DFT results

amorphous phase of In-Ga-Zn-O with 1:3:2 cation stoichiometry, Zn atom (neighbours O at 1.97, 1.97, 2.01 and 2.04 Å; nearest metal Zn at 3.02 Å; 2.65 Å from the defect) at an O vacancy (charge +2; the missing O was bonded to 1 In, 1 Ga and 1 Zn; nearest metals In at 2.2 Å, Ga at 2.5 Å, Zn at 2.7 Å, Zn at 3.0 Å and Ga at 3.8 Å) by LAK ΔSCF on r²SCAN geometries (remark: not checked against measurements; a learned potential made the glass; includes a lasting rearrangement of the glass; without the cell's charged background, about 0.2 eV higher per unit of positive charge) -> core-level Zn 2p binding-energy shift (relative to its element's mean in the defect-free film) -0.62 eV
amorphous In-Ga-Zn oxide (In:Ga:Zn = 1:1:4), Zn atom (neighbours O at 1.91, 1.94 and 1.97 Å; H at 1.67 Å; nearest metal Zn at 2.82 Å; 1.67 Å from the defect) at an O vacancy holding two H (charge +2; as one H on metal and a hydroxyl; the missing O was bonded to 1 In and 3 Zn; nearest metals Zn at 1.9 Å, Zn at 2.0 Å, Zn at 2.4 Å, In at 2.6 Å and Ga at 3.1 Å) by r²SCAN ΔSCF (remark: not checked against measurements; a learned potential made the glass; without the cell's charged background, about 0.2 eV higher per unit of positive charge) -> core-level Zn 2p binding-energy shift (relative to its element's mean in the defect-free film) 0.20 eV
amorphous phase of In-Ga-Zn-O with 1:2:1 cation stoichiometry, Zn atom (neighbours O at 1.90, 1.95, 2.06 and 2.08 Å; nearest metal Ga at 2.73 Å), quenched structure 4, no defects by HSE06 ΔSCF on r²SCAN geometries (remark: not checked against measurements; a learned potential made the glass) -> core-level Zn 2p binding-energy shift (relative to its element's mean in the defect-free film) 0.17 eV
amorphous InGaZnO4 quenched at 3 K/ps, Zn atom (neighbours O at 1.87, 1.92, 1.98 and 2.04 Å; nearest metal Zn at 3.11 Å), quenched structure 5, no defects by HSE06 ΔSCF on r²SCAN geometries (remark: not checked against measurements; a learned potential made the glass) -> core-level Zn 2p binding-energy shift (relative to its element's mean in the defect-free film) -0.60 eV